Calculated properties

Co2PtNi (P4/mmm)
functional: RPBE
magnetic moment: 1.20 μB/atom

FeSb (Cmcm), -0.8% biaxial strain in the (001) plane
functional: GGA-PBEsol
magnetic moment: 0.00 μB/atom

PtCoIr2O6 (P2/m)
functional: PBE+U
magnetic moment: 0.00 μB/atom

MnFeCo4Ni2 (P3m1)
functional: GGA-PBEsol
magnetic moment: 1.05 μB/atom

Pb2TiVS6 (Pmm2), +0.8% biaxial strain in the (001) plane
functional: DFT-LDA
magnetic moment: 0.09 μB/atom

BaFeCO2 (P4/mmm)
functional: GGA-PBE
magnetic moment: 0.34 μB/atom

Fe4CoNi (Amm2), +2.25% shear strain between [010] and [100]
functional: GGA-PBEsol
magnetic moment: 2.17 μB/atom

MnZn3 (Pm-3m), on the lattice of MnNi3
functional: WC
magnetic moment: 0.34 μB/atom

Co2SnO4 (Imma), on the lattice of Co2RuO4
functional: GGA-PBE
remark: doubtful
magnetic moment: 0.83 μB/atom

sodium nickel oxide (NaNiO2) (P2_1/c), +3% biaxial strain in the (001) plane
functional: GGA-PBEsol
magnetic moment: 0.25 μB/atom

D03 Fe3Ga
functional: SCAN
magnetic moment: 1.90 μB/atom

Mn4Sb2Sn2O13 (P1)
functional: PBE+U
magnetic moment: 0.00 μB/atom

Sr3HfMn2O9 (P4mm), -2.25% biaxial strain in the (001) plane
functional: HSE
magnetic moment: 0.00 μB/atom

Er (Fm-3m), -0.8% uniaxial strain along [001]
functional: GGA-PBEsol
magnetic moment: 2.19 μB/atom
experimental value: unstrained Er (hcp, P63/mmc): saturation moment per atom 8.8 μB (in strong magnetic field)

Sc2MnRh5C2 (P4/mbm)
functional: GGA-PBE
magnetic moment: 0.44 μB/atom

MnIrSi (Pnma)
functional: GGA-PBEsol
magnetic moment: 1.12 μB/atom

Co3Ni3Cd2C2 (P4mm), +0.5% biaxial strain in the (110) plane
functional: DFT-LDA
magnetic moment: 0.00 μB/atom

Ba2PbMoO6 (P4/mmm)
functional: revPBE
magnetic moment: 0.06 μB/atom

MnAu2 (I4/mmm), at 10 GPa
functional: GGA-PBE
magnetic moment: 1.32 μB/atom
experimental value: MnAu2 (tetragonal, I4/mmm) at ambient pressure: saturation moment per atom 1.16 μB (in a saturating field, field-induced ferromagnetic state, extrapolated to infinite field and 0 K, magnetization)

Cs3Mn2CrF12 (Amm2)
functional: HSEsol
magnetic moment: 0.61 μB/atom

Fe9CoPtPd (Pm)
functional: LDA (VWN)
magnetic moment: 2.17 μB/atom

RuCo2Cu (Imm2), -3% uniaxial strain along [010]
functional: GGA-PBEsol
magnetic moment: 0.69 μB/atom

MnCoNi (P3m1)
functional: GGA-PBE
magnetic moment: 1.34 μB/atom

VSn2S4Se2 (P3m1)
functional: GGA-PBEsol
magnetic moment: 0.11 μB/atom

Fe2Co3Ni3 (P4mm)
functional: LAK
magnetic moment: 1.66 μB/atom

V2Te3 (R-3), +2% biaxial strain in the (0001) plane
functional: optB86b-vdW
magnetic moment: 0.81 μB/atom

MnAlBO4 (Ccc2)
functional: r²SCAN
magnetic moment: 0.00 μB/atom

LiCo2Sn (Fm-3m), on the lattice of LiPd2Sn
functional: GGA-PBEsol
magnetic moment: 0.00 μB/atom

GdRu2 (Fd-3m), -2.4% biaxial strain in the (001) plane
functional: DFT-LDA
magnetic moment: 2.26 μB/atom
experimental value: unstrained GdRu2 (phase not stated): saturation moment per atom 2.12 μB

NaAgCuF4 (Pc), +6.75% shear strain between [010] and [001]
functional: PBEsol+U
magnetic moment: 0.14 μB/atom

PdCuCoSn (F-43m), at 5 GPa
functional: GGA-PBE
magnetic moment: 0.36 μB/atom

SrPbNd4O8 (Amm2), +3% biaxial strain in the (010) plane
functional: HSE
magnetic moment: 0.86 μB/atom